Calculated properties

With ωB97M-V with measured sublimation enthalpies, we obtain for the reaction Ru(CH2CHCHCH2)(CO)3(g) + 4 HCOOH(g) → Ru(s) + 11 CO(g) + 7 H2(g) (remark: this method missed its lab check) a change in enthalpy on reaction, ΔH, at 298 K of 7.07 eV.